Sc3Zn9Al2 (space group C2/m), neutral Zn-on-Al antisite, 28-atom cell, from the pure elements | PET-OMAD-S (machine-learned potential) | ΔEf: 0.11 eV
cubic sodium barium nitride Na16Ba6N (space group Im-3m), neutral Ba antisite on the Na site (Ba_Na) (6-fold site), 46-atom supercell, referenced to the pure elements | r²SCAN-L (remark: doubtful: it includes the strain energy of another functional's geometry) | ΔEf: 0.37 eV
trigonal CoS2O6F2 (space group P-3), neutral F vacancy (V_F), 33-atom supercell, referenced to the pure elements | rVV10 | ΔEf: 3.21 eV
tetragonal strontium tin phosphide Sr4SnP (space group P4/mmm), neutral P vacancy (V_P), 24-atom supercell, referenced to the pure elements | r²SCAN | ΔEf: 4.08 eV
tetragonal intermetallic HfTiRh6 (space group P4/mmm), neutral Hf vacancy (V_Hf), 32-atom supercell, referenced to the pure elements | r²SCAN | ΔEf: 5.40 eV
hexagonal scandium zirconium sulfide Sc2ZrS3 (space group P6_3/mmc), neutral Sc vacancy (V_Sc), 36-atom supercell, referenced to the pure elements | r²SCAN | ΔEf: 0.88 eV
orthorhombic InAl3As3Sb (space group Amm2), neutral Al vacancy (V_Al) (next to 2 As and 2 Sb), 32-atom supercell, referenced to the pure elements | LDA (remark: doubtful: it includes the strain energy of another functional's geometry) | ΔEf: 3.29 eV
monoclinic copper gold fluoride CuAuF5 (space group C2/c), neutral F vacancy (V_F) (next to 1 Au), 28-atom supercell, referenced to the pure elements | SevenNet-0 (machine-learned potential) (remark: doubtful: it includes the strain energy of another functional's geometry) | ΔEf: 1.54 eV
hexagonal intermetallic LaPtBi (space group P6_3mc), neutral Pt vacancy (V_Pt), 54-atom supercell, referenced to the pure elements | r²SCAN | ΔEf: 0.80 eV
tetragonal intermetallic Ca2Pt3InGa4 (space group P-4m2), neutral Ga vacancy (V_Ga) (site 3 of 3), 30-atom supercell, referenced to the pure elements | HSE (remark: doubtful: it includes the strain energy of another functional's geometry) | ΔEf: 0.53 eV
tetragonal intermetallic Ta6VFe (space group I4/mmm), neutral Ta antisite on the Fe site (Ta_Fe), 32-atom supercell, referenced to the pure elements | r²SCAN | ΔEf: 0.23 eV
tetragonal intermetallic Hf4FeIr3 (space group I4/mmm), neutral Ir vacancy (V_Ir) (8-fold site), 32-atom supercell, referenced to the pure elements | r²SCAN (remark: doubtful) | ΔEf: 2.99 eV
Ca3MgO4 (space group Pmmm), neutral Mg interstitial, 32-atom cell, from the pure elements | WC (remark: doubtful: it includes the strain energy of another functional's geometry) | ΔEf: 5.00 eV
tetragonal magnesium lanthanum nickel germanide MgLa2Ni4Ge3 (space group P-4m2), neutral Ni antisite on the La site (Ni_La), 30-atom supercell, referenced to the pure elements | GGA-PBEsol | ΔEf: 3.94 eV
rhombohedral palladium telluride PdTe (space group R-3m), neutral Te vacancy (V_Te), 28-atom host supercell, Te-rich regime | r²SCAN+rVV10 (remark: doubtful) | ΔEf: 1.57 eV
monoclinic zirconium titanium vanadium silicide ZrTi3V2Si6 (space group Pm), neutral Si vacancy (Vac_Si) (next to 4 Si and 8 Ti), 24-atom supercell, referenced to the pure elements | r²SCAN | ΔEf: 1.73 eV